DFT results

amorphous Sb16Se70.6Te13.4
functional: HSE06
remark: a learned potential made the glass; the network and its density may be an artifact of the potential
calculated gap without tail states: 1.861 eV

Sb24Se76 glass
functional: HSE06
remark: a learned potential made the glass; the network and its density may be an artifact of the potential
calculated gap without tail states: 2.018 eV